a Ge dangling bond (backed by three Si) with added OH near the interface of SiO2 on relaxed Si0.75Ge0.25(001) (0.6 Å into the Si0.75Ge0.25 from interface 2) was studied in HISS (remark: one site in one model; one charge is only metastable; a lower structure may be missing; the passivant doesn't stay bonded at the defect; the defect moves or rebonds away from this site; its rebonding leaves an atom further out short of a bond; its depth differs with its charge; the same calculation in HSE06 missed its lab check), where its Et − Ev (0/-1), Si0.75Ge0.25 equals 2.05 eV, its Et − Ev (0/-2), Si0.75Ge0.25 equals 1.68 eV and its Et − Ev (-1/-2), Si0.75Ge0.25 equals 1.31 eV.